Q: What does HSE03 give for the (001) surface of rock-salt AgCl in Fm-3m (8.2 Å film)?
A: The calculated min. direct gap is 3.915 eV.
Measurements on bulk AgCl (Fm-3m) find a smallest direct gap of 5.15 eV (single crystal, direct transition at zone centre).

Q: What does PBEsol give for the rhombohedral CdSiN2(11-20) surface in R3m (7.8 Å film)?
A: The calculated min. direct gap is 0.598 eV.